First-principles data

C2H4* → 2 CH2* on Co/Si-terminated CoSi(100) was studied in harmonic transition-state theory on RPBE//rev-vdW-DF2, where its 200 °C forward rate constant, log10(k/s⁻¹) equals 0.5, its 300 °C forward rate constant, log10(k/s⁻¹) equals 2.6, its 400 °C forward rate constant, log10(k/s⁻¹) equals 4.1, its log10 k_b (s⁻¹ per site, unit coverages) at 300 °C equals 8.5 and its base-10 logarithm of the reactive sticking coefficient at 300 °C equals -8.2.

detachment of acac from SiH2 in SiH2OC(CH3)(CHC(CH3)(O))* on Ir(111), with both fragments remaining adsorbed (acac: acetylacetonate) was studied in harmonic transition-state theory on rev-vdW-DF2 (remark: this method missed its lab check on barriers; a pose with a barely broken bond is lower; only an estimate, as no saddle converged; further bonds break past the saddle), where its 200 °C forward rate constant, log10(k/s⁻¹) equals 11.7, its 300 °C forward rate constant, log10(k/s⁻¹) equals 12.1 and its 400 °C forward rate constant, log10(k/s⁻¹) equals 12.3.

Within harmonic transition-state theory on r2SCAN+rVV10//rev-vdW-DF2, the elementary step CCHCHC(CH)CHC* + * → CCHCHC(C)CHC* + H* on Ru(0001) (remark: the same calculation in rev-vdW-DF2 missed its lab check on barriers) is found to have a 200 °C forward rate constant, log10(k/s⁻¹) of 10.1, a 300 °C forward rate constant, log10(k/s⁻¹) of 10.7, a 400 °C forward rate constant, log10(k/s⁻¹) of 11.2 and a log10 k_b (s⁻¹ per site, unit coverages) at 300 °C of 7.7.

the reaction Mo(CH2CHCH2)Cp(CO)2* → Mo(CH2CHCH)Cp(CO)2* + H* on Mo(110) precovered with 1.1 (Cp) per nm² (1.75 nm² surface supercell) was studied in harmonic transition-state theory on RPBE//rev-vdW-DF2 (remark: it may split as it lands; may be too fast, as any rise to the separated fragments isn't counted), where its 200 °C forward rate constant, log10(k/s⁻¹) equals 7.6, its 300 °C forward rate constant, log10(k/s⁻¹) equals 8.6 and its 400 °C forward rate constant, log10(k/s⁻¹) equals 9.3.

Within harmonic transition-state theory on RPBE//rev-vdW-DF2, the Mo(NH)F2(ad) → Mo(HF)NF(ad) step on the Mo/N termination of β-Mo2N(001) (remark: no saddle, and the path may rise further) is found to have a 200 °C forward rate constant, log10(k/s⁻¹) of -5.2, a 300 °C forward rate constant, log10(k/s⁻¹) of -1.8 and a 400 °C forward rate constant, log10(k/s⁻¹) of 0.6.

SiHN(CH3)2* -> SiN(CH3)2* + H* on IrSi(011) with Si termination, in the b < a < c setting was studied in harmonic transition-state theory on optB88-vdW//rev-vdW-DF2 (remark: the same calculation in rev-vdW-DF2 missed its lab check on barriers; the saddle has no imaginary mode on a rigid slab), where its 200 °C forward rate constant, log10(k/s⁻¹) equals 3.0, its 300 °C forward rate constant, log10(k/s⁻¹) equals 4.9, its 400 °C forward rate constant, log10(k/s⁻¹) equals 6.3 and its log10 k_b (s⁻¹ per site, unit coverages) at 300 °C equals 8.2.

loss of one N atom from adsorbed CH2N to the surface, forming CH2* and N*, on Al-terminated Al3Ta(110) was studied in harmonic transition-state theory on optB88-vdW//rev-vdW-DF2 (remark: the same calculation in rev-vdW-DF2 missed its lab check on barriers), where its 200 °C forward rate constant, log10(k/s⁻¹) equals 1.1, its 300 °C forward rate constant, log10(k/s⁻¹) equals 3.3, its 400 °C forward rate constant, log10(k/s⁻¹) equals 4.8 and its log10 k_b (s⁻¹ per site, unit coverages) at 300 °C equals 0.3.

the reaction Al(C2H5)2(dmap)* → Al(C2H5)(dmap)* + C2H5* on Al/Ni-terminated NiAl(110) (dmap: 1-dimethylamino-2-propoxide) was studied in harmonic transition-state theory on optB88-vdW//rev-vdW-DF2 (remark: the same calculation in rev-vdW-DF2 missed its lab check on barriers), where its 200 °C forward rate constant, log10(k/s⁻¹) equals 9.0, its 300 °C forward rate constant, log10(k/s⁻¹) equals 9.6, its 400 °C forward rate constant, log10(k/s⁻¹) equals 10.1, its log10 k_b (s⁻¹ per site, unit coverages) at 300 °C equals 9.2 and its base-10 logarithm of the reactive sticking coefficient at 300 °C equals 0.0.

the elementary step CH3C* + * → CH2C* + H* on Rh(111) was studied in harmonic transition-state theory on rev-vdW-DF2 (remark: this method missed its lab check on barriers), where its 200 °C forward rate constant, log10(k/s⁻¹) equals 4.5, its 300 °C forward rate constant, log10(k/s⁻¹) equals 5.9, its 400 °C forward rate constant, log10(k/s⁻¹) equals 6.9 and its log10 k_b (s⁻¹ per site, unit coverages) at 300 °C equals 7.5.

the reaction CH3NCH2* → CH3NCH* + H* on Si-terminated C54-TiSi2(111) was studied in harmonic transition-state theory on RPBE//rev-vdW-DF2, where its 200 °C forward rate constant, log10(k/s⁻¹) equals 3.9, its 300 °C forward rate constant, log10(k/s⁻¹) equals 5.5, its 400 °C forward rate constant, log10(k/s⁻¹) equals 6.6, its log10 k_b (s⁻¹ per site, unit coverages) at 300 °C equals 6.8 and its base-10 logarithm of the reactive sticking coefficient at 300 °C equals -6.6.

the reaction Ti(CH3)2Cp2* → Ti(CH3)Cp2* + CH3* on Al-terminated Al3Ti(110) was studied in harmonic transition-state theory on r2SCAN+rVV10//rev-vdW-DF2 (remark: the same calculation in rev-vdW-DF2 missed its lab check on barriers; may include the slab's own magnetism; it probably has a faster way to split; an earlier saddle may be higher), where its 200 °C forward rate constant, log10(k/s⁻¹) equals 12.6, its 300 °C forward rate constant, log10(k/s⁻¹) equals 12.8, its 400 °C forward rate constant, log10(k/s⁻¹) equals 12.9, its log10 k_b (s⁻¹ per site, unit coverages) at 300 °C equals 10.0 and its base-10 logarithm of the reactive sticking coefficient at 300 °C equals 0.0.

Within harmonic transition-state theory on RPBE//rev-vdW-DF2, the reaction Al(N(CH3)2)2(Cp)* → Al(N(CH3)2)(Cp)* + N(CH3)2* on Al-terminated θ-CuAl2(001) is found to have a 200 °C forward rate constant, log10(k/s⁻¹) of 7.4, a 300 °C forward rate constant, log10(k/s⁻¹) of 8.5, a 400 °C forward rate constant, log10(k/s⁻¹) of 9.3, a log10 k_b (s⁻¹ per site, unit coverages) at 300 °C of 6.1 and a base-10 logarithm of the reactive sticking coefficient at 300 °C of -4.0.

Within harmonic transition-state theory on rev-vdW-DF2, CHCO* → CH* + CO* on W(110) (remark: this method missed its lab check on barriers) is found to have a 200 °C forward rate constant, log10(k/s⁻¹) of 4.7, a 300 °C forward rate constant, log10(k/s⁻¹) of 6.2, a 400 °C forward rate constant, log10(k/s⁻¹) of 7.2 and a log10 k_b (s⁻¹ per site, unit coverages) at 300 °C of 2.4.

Within harmonic transition-state theory on r2SCAN+rVV10//rev-vdW-DF2, the reaction Ta(HBr)(NH2)* → Ta(NH2)* + HBr* on N-terminated ε-TaN(10-11) (remark: the same calculation in rev-vdW-DF2 missed its lab check on barriers) is found to have a 200 °C forward rate constant, log10(k/s⁻¹) of 7.6, a 300 °C forward rate constant, log10(k/s⁻¹) of 8.6, a 400 °C forward rate constant, log10(k/s⁻¹) of 9.3 and a log10 k_b (s⁻¹ per site, unit coverages) at 300 °C of 7.3.

Within harmonic transition-state theory on r2SCAN+rVV10//rev-vdW-DF2, Al–ligand bond scission in Al(N(CH3)2)Cl* yielding AlCl* and N(CH3)2* on the Al/Co-terminated (110) surface of CoAl (remark: the same calculation in rev-vdW-DF2 missed its lab check on barriers; the slab's lower magnetic state isn't used) is found to have a 200 °C forward rate constant, log10(k/s⁻¹) of 8.5, a 300 °C forward rate constant, log10(k/s⁻¹) of 9.2, a 400 °C forward rate constant, log10(k/s⁻¹) of 9.6 and a log10 k_b (s⁻¹ per site, unit coverages) at 300 °C of 8.9.

the formation of surface-bound cyclopentadiene (C5H6) and H from adsorbed cyclo[CH2CH2CHCHCH] on the Si termination of CoSi2(111) was studied in harmonic transition-state theory on RPBE//rev-vdW-DF2, where its 200 °C forward rate constant, log10(k/s⁻¹) equals 8.4, its 300 °C forward rate constant, log10(k/s⁻¹) equals 9.4, its 400 °C forward rate constant, log10(k/s⁻¹) equals 10.1 and its log10 k_b (s⁻¹ per site, unit coverages) at 300 °C equals 11.3.